2H-copper(I) aluminate, (11-20)-plane biaxial strain: -3.6% | r2SCAN meta-GGA | ε⊥ (normal to the (11-20) plane) 2.330 %